FeCu4Se2S2 (space group Fmm2) by rMS-RPBEl => net magnetization 0.44 μ_B/atom